First-principles data

Ag₃BaIn [I4mm] by r²SCAN => density of states within about 0.2 eV of the Fermi level 0.442 states/eV per atom